a Ga dangling bond (backed by three N) near the interface of Al2O3 on Al0.25Ga0.75N(0001) (0.9 Å into the Al0.25Ga0.75N from interface 1, the Ga face, (0001), of Al0.25Ga0.75N against Al2O3, total charge 0, reaction: Ga-H + H′2 → Ga-H′ + HH′) was studied in HISS (remark: one path at one site in one model; not checked against measurements), where its E$_{rel}$ of the initial state (ref. charge-neutral passivated site alone and free H$_{2}$) equals 0.89 eV, its E(TS) w.r.t. isolated passivated site (q = 0) + gas-phase H$_{2}$ equals 2.14 eV and its final-state energy E$_{FS}$ measured from the neutral passivated site and gas-phase H$_{2}$ at infinite separation equals 0.54 eV.
an O dangling bond (backed by one Si) near the interface of SiO2 on Si0.75Ge0.25(001) strained to Si (5.3 Å into the amorphous SiO2 from interface 1, total charge 0, reaction: O-H + H′2 → O-H′ + HH′) was studied in RPBE (remark: one path at one site in one model; the reactants have a lower arrangement; the same calculation in HSE06 missed its lab check), where its E$_{rel}$ of the initial state (ref. charge-neutral passivated site alone and free H$_{2}$) equals 0.39 eV.